compound  symmetry  system  method  remark  E_surf [J/m2]
Y4NbN5  I4  (110) surface, 5.3 Å film  r2SCAN+SOC  doubtful: it includes the strain energy of another functional's geometry  1.84
CaLa2O2  I4/mmm  (100) surface, 8.2 Å film  PBEsol  -  0.59
Y2NiZn  Fm-3m  (110) surface, 4.8 Å film  LDA  doubtful: it includes the strain energy of another functional's geometry  1.35
MgPt3Ga3  R-3  (0001) surface, 11.5 Å film  PET-OMAD-S (machine-learned potential)  -  1.09